{"compound": "the reactant complex of the gas-phase ligand exchange Al(CH3)2Cl + SiH(CH3)3 → AlH(CH3)Cl + Si(CH3)4", "system": "singlet", "method": "ωB97X-D3(BJ)", "Al–C separation for the bond that undergoes scission in the reaction [angstrom]": 1.95, "Mayer bond order (MBO) of the Al–C bond cleaved during the reaction": 1.09, "Si–H separation for the bond that undergoes scission in the reaction [angstrom]": 1.52, "Mayer bond order (MBO) of the Si–H bond cleaved during the reaction": 0.70, "d(Al–H) for the bond formed by the reaction [angstrom]": 1.89, "Al-H MBO (bond formed on reaction)": 0.22}